Simulation summary

## SrGeOS (Pbcm, orthorhombic)
r2SCAN meta-GGA results
electrons per atom (filled shells, S 3p): 5.1
band centre from the valence band top (filled shells, S 3p): -1.59 eV

## CaFeAgP (P4/nmm, tetragonal)
r2SCAN meta-GGA results
volume: 19.0 Å³/atom

## WCr (Pm3̄m, cubic)
r2SCAN meta-GGA results
interband ε2 (0.5 eV): 28
interband ε2 (0.75 eV): 47
interband ε2 (1 eV): 66
interband ε2 (1.25 eV): 57
interband ε2 (1.5 eV): 36
interband ε2 (2 eV): 29

## Ti₅CrSb₂ (I4/mcm, tetragonal)
r2SCAN+SOC results
magnetic anisotropy constant: -0.067 MJ/m³
magnetic anisotropy energy: -0.059 meV per magnetic atom

## HfTi3Rh2 (P4mm)
r2SCAN meta-GGA results
shear modulus: 80.8 GPa
Young's modulus: 209 GPa
Poisson ratio: 0.29
density: 9.10 g/cm³
hydrostatic bulk modulus: 167 GPa
universal anisotropy index: 0.16

## Y₈Bi₃SbTe₄ (R3̄m, rhombohedral)
r2SCAN+rVV10 results
band centre from the Fermi level (filled shells, Te 5p): -4.53 eV

## Sm₂Pd₂Cd (P4/mbm, tetragonal)
r2SCAN meta-GGA results
permittivity at 633 nm (ε1): -2.9
permittivity at 633 nm (ε2): 13

## Sr2Ca3Pt2 (C2/m)
r2SCAN meta-GGA results
states at the Fermi level per eV per atom of its element (Sr 4d): 0.36
states at the Fermi level per eV per atom of its element (Ca 3d): 0.27
states at the Fermi level per eV per atom of its element (Pt 5d): 0.067

## Li2Y2PaSe6 (C2/m)
r2SCAN+rVV10 results
electron density of states mass: 0.90 m_e
effective density of conduction states at 300 K: 2.1e+19 per cm³
distance to the next conduction band of its spin: 0.21 eV
distance to the conduction bottom of the other spin: 0.11 eV
hole density of states mass: 14 m_e
effective density of valence states at 300 K: 1.3e+21 per cm³

## Y₂GeMoO₈ (I4̄, tetragonal)
r2SCAN meta-GGA results
bulk over shear modulus: 4.90
longitudinal sound speed: 5.99 km/s
transverse sound speed: 2.40 km/s
mean sound speed: 2.72 km/s
Debye temperature: 354 K
minimum lattice thermal conductivity: 1.1 W/(m K)

## Zn₄B₂S₆O₂₅ (P3̄, trigonal)
r2SCAN meta-GGA results
electrons per atom (filled shells, O 2p): 4.9
band centre from the valence band top (filled shells, O 2p): -3.29 eV

## Zr3Rh2Si3 (Cmcm)
r2SCAN meta-GGA results
mean Bader charge (Zr): 1.50 e
mean Bader charge (Rh): -1.30 e
mean Bader charge (Si): -0.63 e

## MnFeAl (I4mm, tetragonal)
r2SCAN meta-GGA results
states at the Fermi level per eV per atom of its element (Mn 3d): 0.79
states at the Fermi level per eV per atom of its element (Fe 3d): 1.82
states at the Fermi level per eV per atom of its element (Al 3p): 0.26

## Na₄GeSe₄·14H₂O (C2, monoclinic)
r2SCAN+rVV10 results
energy above hull: 0.0 meV/atom
cohesive energy: 3.52 eV/atom
density: 2.29 g/cm³
experimental value: Na4GeSe4(H2O)14 (monoclinic): density = 2.173 g/cm³ (calculated from X-ray cell)

## La₆Zn₅Ga (Cmmm, orthorhombic)
r2SCAN meta-GGA results
colour CIELAB (L*): 83
colour CIELAB (a*): -4
colour CIELAB (b*): 0.00
colour CIELAB (C*): 4

## CrFe4Pd (F-43m)
HSE06 hybrid DFT results
theoretical band gap: 0.00 eV

## Mg5InSn2 (Immm)
r2SCAN meta-GGA results
interband ε2 (0.5 eV): 105
interband ε2 (0.75 eV): 76
interband ε2 (1 eV): 45
interband ε2 (1.25 eV): 31
interband ε2 (1.5 eV): 31
interband ε2 (2 eV): 25

## Y₈CuAg₂ (Cm, monoclinic)
r2SCAN meta-GGA results
field gradient Vzz (Cu): -3.57 ×10²¹ V/m²
field gradient's asymmetry (Cu): 0.62
quadrupole coupling size (Cu): 19.0 MHz
highest NQR line (Cu): 10.1 MHz
field gradient Vzz (Ag): -2.88 ×10²¹ V/m²
field gradient's asymmetry (Ag): 0.52

## YCu₂ScTe₄ (P2/m, monoclinic)
r2SCAN+rVV10 results
bulk modulus: 50 GPa

## KSrMnBr6 (P-31c)
r2SCAN+U+rVV10 results
formation energy: -1.57 eV/atom

## Sc₂GeTe (R3̄m, rhombohedral)
r2SCAN meta-GGA results
quadrupole coupling size (Ge): 0.757 MHz
highest NQR line (Ge): 0.126 MHz
field gradient Vzz (Te): 2.13 ×10²¹ V/m²
field gradient's asymmetry (Te): 0.00

## AgSO3F (C2/m)
r2SCAN+rVV10 results
volume: 13.6 Å³/atom

## Cs₄PbCd₃Cl₁₂ (Im3̄m, cubic)
HSE06 hybrid DFT results
theoretical band gap: 3.65 eV

## MgTiIrIn (P4mm)
r2SCAN meta-GGA results
states at Fermi level with spin-orbit coupling: 0.15 per eV per atom